DFT (r2SCAN) predicts that Be₄ReN₅ in No. 4 has a formation energy of -0.77 eV per atom.
r2SCAN+rVV10 gives NaCrTe in No. 129 a density of 4.66 g/cm³, an energy above competing phases of 139 meV/atom and a cohesive energy of 3.03 eV/atom.
hybrid DFT (HSE06) gives SrCuP in No. 194 a magnetic moment of 0.00 μB per atom.
rev-vdW-DF2 gives LiGeCl₃ in No. 173 a density of 2.67 g/cm³ and an energy above competing phases of 18 meV/atom.
r2SCAN+U predicts that LaBi₃Fe₄O₁₂ in No. 6 has a density of 7.25 g/cm³ and an energy above competing phases of 39 meV/atom.
DFT (r2SCAN) predicts that KSbN2 in R-3m has a density of 5.44 g/cm³, an energy above competing phases of 397 meV/atom and a cohesive energy of 3.15 eV/atom.
DFT (PBEsol) gives PmLuO₃ in No. 8 a volume of 13.9 Å³ per atom.
hybrid DFT (HSE06) predicts that Si₂B₂O₇ in No. 8 has a computed band gap of 7.43 eV.